Computed values

Sr9Ti8GeO27 (R-3)
functional: DFT-HSE06
calculated VBM–CBM gap: 3.48 eV

NaSrPO4 (P3m1, No. 156)
functional: DFT-r2SCAN
net magnetic moment μ: 0.00 μ_B/atom

Sr2Ga3Al (0001) (P-6m2, No. 187)
functional: DFT-r2SCAN
E_surf: 1.05 J/m²

Ac8(AsO3)7(AsO4) (Pm, No. 6)
functional: DFT-r2SCAN
net magnetic moment μ: 0.00 μ_B/atom

CaPdH (P4/mmm, No. 123)
functional: DFT-r2SCAN
calculated density: 5.37 g/cm³
energy above the convex hull of competing phases: 65 meV atom⁻¹
cohesive energy per atom: 3.47 eV atom⁻¹
density of states at the Fermi energy: 0.28 per eV per atom

NdInTe4 (P4/nbm, No. 125), face: (0 0 1)
functional: a learned potential, on slabs that it relaxed and DFT didn't
area-weighted surface energy of the Wulff shape (MLIP-relaxed slabs, no DFT relaxation): 0.40 J/m²
area fraction of the dominant facet family in the Wulff shape (MLIP-relaxed slabs, no DFT relaxation): 45 %
flatness of the Wulff construction from slabs optimized with a machine-learned interatomic potential and not with DFT: 1.79
elongation of the Wulff polyhedron based on surface slabs relaxed by a machine-learned force field instead of DFT: 1
Wulff particle sphericity Ψ (surface slabs relaxed by a machine-learning force field, not DFT): 0.85
{001} contribution to the surface area of the equilibrium crystal shape (ECS), from slabs optimized with an ML potential rather than DFT: 45 %

LiAlF4 (P21/c)
functional: PET-OMat, on slabs that it relaxed and DFT didn't
average surface energy of the equilibrium crystal shape from slabs relaxed only with a machine-learning potential: 0.52 J/m²
area fraction of the dominant facet family in the Wulff shape (slabs relaxed by MLIP only): 34 %
flatness of the Wulff construction from ML-relaxed slabs without DFT relaxation: 1.07
elongation ratio of the Wulff construction (ML-potential-relaxed slabs, no DFT relaxation): 1.28
equilibrium morphology sphericity from slabs optimized solely with a machine learning force field: 0.93

Ba2AuGe (Pmma, No. 51)
functional: DFT-PBE
calculated density: 6.62 g/cm³
energy above the convex hull of competing phases: 40 meV atom⁻¹
cohesive energy per atom: 3.28 eV atom⁻¹
density of states at the Fermi energy: 0.59 per eV per atom

CeAl4C4 (I4/m)
functional: DFT-r2SCAN
net magnetic moment μ: 0.00 μ_B/atom

BaMg2Bi2 (P-3m1)
functional: r²SCAN+rVV10
calculated density: 5.93 g/cm³
energy above the convex hull of competing phases: -98 meV atom⁻¹
cohesive energy per atom: 2.98 eV atom⁻¹
expt.: density 5.95 g/cm³ (Al2CaSi2 type, X-ray density)

double perovskite strontium nickel tungstate (I4/m, No. 87)
functional: r²SCAN+U
heat of formation: -2.63 eV atom⁻¹

Na4CO4 (C2/c, No. 15)
functional: DFT-HSE06
calculated VBM–CBM gap: 4.89 eV

Zr2Os3Ir (Cmcm, No. 63), interstitial O atom
functional: DFT-r2SCAN
O binding energy (one added atom): 1.59 eV
lattice volume expansion due to a single oxygen interstitial: 8.9 Å³
change in total magnetic moment of the cell on adding one O atom: 0.00 μB

NbPt2 (112) (Immm, No. 71)
functional: DFT-PBE
E_surf: 2.21 J/m²

ScOs2SiC (Cmcm, No. 63)
functional: DFT-r2SCAN
net magnetic moment μ: 0.00 μ_B/atom

ErNi2Sn2 (P4/nmm, No. 129)
functional: DFT-r2SCAN
remark: 4f moments left out
net magnetic moment μ: 0.00 μ_B/atom

Be4Al5B11O28 (P1, No. 1)
functional: DFT-r2SCAN
heat of formation: -2.83 eV atom⁻¹

AcIn3 (211) (Pm-3m, No. 221)
functional: r²SCAN+rVV10
E_vac − E_F: 3.51 eV

RhB3S3 (11-1) (Cm, No. 8)
functional: DFT-r2SCAN
remark: may be polar
E_surf: 0.98 J/m²

YbPtZn (Pnma, No. 62)
functional: DFT-r2SCAN
calculated density: 12.57 g/cm³
energy above the convex hull of competing phases: -59 meV atom⁻¹
cohesive energy per atom: 4.04 eV atom⁻¹
density of states at the Fermi energy: 0.65 per eV per atom

ZnBeTe2 (Pmn21, No. 31)
functional: r²SCAN+rVV10
calculated density: 5.45 g/cm³
energy above the convex hull of competing phases: 13 meV atom⁻¹
cohesive energy per atom: 3.13 eV atom⁻¹

KCu3S2 (C2/m, No. 12)
functional: DFT-r2SCAN
calculated density: 4.58 g/cm³
energy above the convex hull of competing phases: 23 meV atom⁻¹
cohesive energy per atom: 3.65 eV atom⁻¹
expt.: density 4.46 g/cm³ (CsAg3S2 type, X-ray density, X-ray diffraction)

LiDyO2 (Pnma)
functional: DFT-r2SCAN
calculated density: 6.76 g/cm³
energy above the convex hull of competing phases: -11 meV atom⁻¹

BaIrBe2 (P6/mmm, No. 191)
functional: DFT-r2SCAN
heat of formation: -0.21 eV atom⁻¹